First-principles data

Calculations on the surface reaction CNH* → CN* + H* on the Si-terminated PtSi(011) surface (axes b < a < c) with harmonic transition-state theory on r2SCAN+rVV10//rev-vdW-DF2 (remark: the same calculation in rev-vdW-DF2 missed its lab check on barriers; the saddle is mainly another motion than the bond's breaking) yield a lg(k_fwd/s⁻¹) at 200 °C of 9.5, a lg(k_fwd/s⁻¹) at 300 °C of 10.0, a lg(k_fwd/s⁻¹) at 400 °C of 10.3 and a base-10 logarithm of the per-site reverse rate constant in s⁻¹ at 300 °C and unit coverages of -1.0.

Calculations on the decomposition of adsorbed MoO₂Cl₂ to adsorbed MoOCl₂ and adsorbed O on silicon-terminated tetragonal MoSi₂(112) with 7.3 preadsorbed oxygen atoms per square nanometer (1.24 nm² cell) with harmonic transition-state theory on r2SCAN+rVV10//rev-vdW-DF2 (remark: the same calculation in rev-vdW-DF2 missed its lab check on clean surfaces' barriers; the surface itself rearranges; an adsorbed state may be short-lived; it may split as it lands; the layer has a lower arrangement that the search missed; may include a further rebuilding of the surface; only an estimate, as no saddle converged; may be too fast, as any rise to the separated fragments isn't counted) yield a lg(k_fwd/s⁻¹) at 200 °C of 9.1, a lg(k_fwd/s⁻¹) at 300 °C of 9.7 and a lg(k_fwd/s⁻¹) at 400 °C of 10.1.

Calculations on the reaction Mo(C6H6)2* → Mo(cyclo[CCHCHCHCHCH])(C6H6)* + H* on Mo(110) precovered with 4.6 O per nm² (1.75 nm² cell) with harmonic transition-state theory on r2SCAN+rVV10//rev-vdW-DF2 (remark: the same calculation in rev-vdW-DF2 missed its lab check on clean surfaces' barriers; may be too fast, as any rise to the separated fragments isn't counted) yield a lg(k_fwd/s⁻¹) at 200 °C of 6.5, a lg(k_fwd/s⁻¹) at 300 °C of 7.7 and a lg(k_fwd/s⁻¹) at 400 °C of 8.5.

With harmonic transition-state theory on r2SCAN+rVV10//rev-vdW-DF2, we obtain for the SiFI(a) → SiF(a) + I(a) step on the C49-TiSi₂(021) slab terminated by Si (bulk cell with a < c < b) (remark: the same calculation in rev-vdW-DF2 missed its lab check on barriers; the saddle has no imaginary mode on a rigid slab; the surface itself rearranges; the barrier may be too low, as DFT didn't follow the whole path) a lg(k_fwd/s⁻¹) at 200 °C of 11.1, a lg(k_fwd/s⁻¹) at 300 °C of 11.4, a lg(k_fwd/s⁻¹) at 400 °C of 11.6 and a base-10 logarithm of the per-site reverse rate constant in s⁻¹ at 300 °C and unit coverages of 4.4.